As measured, SrTa2O6 (phase not stated) has a static permittivity of 110. Within r2SCAN meta-GGA, strontium metatantalate (SrTa2O6) (space group C2/m, monoclinic) is found to have a static εr of 12.
Na6OTe2 (space group Fm-3m, cubic) was studied in r²SCAN+D3(BJ)-ATM, where its static εr equals 12.